First-principles data

According to HSE06 at r²SCAN's lattice, Sc on Si's site next to interstitial F in 4H-SiC (space group P63mc) (4H polytype, charge +1, Cs symmetry) has a bond length F-C (at the defect) of 1.441 Å.

At the r²SCAN+rVV10 level, an F atom (bonded to C) of intact adsorbed CH2F2 on amorphous HfO2 with 6.7 OH groups/nm² (coverage 0.84 × 10¹⁴ cm⁻²) (remark: one small patch, and a learned potential made the glass) shows a bond length F-C of 1.36 Å and a height above the adsorbate-free surface's top heavy atom of -1.4 Å.